CaRuF5 in C2/c | HSE06 | calculated band gap E_g: 2.67 eV
monoclinic Hg3(SeO4)(TeO3)2 in P21 | r2SCAN+rVV10 | V_zz(Se): 1.15 ×10²¹ V/m² | quadrupole asymmetry parameter for selenium: 0.69
Ni in R-3m | r²SCAN | avg. Im ε_inter for λ from 800 to 2500 nm: 42
orthorhombic YVSb3 in Pbcm, 121Sb Mössbauer effect | r²SCAN | average isomer shift relative to InSb: -0.16 mm/s
triclinic ZnMnSiO5 in P-1 | r2SCAN+U | spacing between the uppermost valence band and the next one of like spin: 0.03 eV
tetragonal Y2MgPt3Ga4 in P-4m2 | r²SCAN | ε′(633 nm): -8.3 | imaginary part of the dielectric function at 633 nm: 11
cubic V4SiTe8 in F-43m | r2SCAN+rVV10 | shortest Si–Te distance: 2.60 Å | shortest V–Te distance: 2.67 Å
orthorhombic Sc3Ag4Ge2Si2 in Immm | r²SCAN | shortest Ag–Ge distance: 2.54 Å | shortest Ag–Si distance: 2.55 Å | shortest Sc–Ge distance: 2.96 Å | shortest Sc–Si distance: 2.98 Å